Task: estimate the r2SCAN+rVV10 result for rhombohedral In2O6SnZn in R3.
Answer: shear modulus 71 GPa and Young's modulus 188 GPa

Q: What does DFT (r2SCAN) give for orthorhombic AlFeSi in Cmce?
A: The shear modulus is 82 GPa and the Young's modulus is 197 GPa.